Calculated properties

| crystal | space group | functional | density of states within about 0.2 eV of the Fermi level [states/eV per atom] | spin polarisation near the Fermi level [%] | largest spin moment on one atom [μB] |
|---|---|---|---|---|---|
| MoReS4 | P-6m2 | r2SCAN | 0.413 | 75.13 | 0.784 |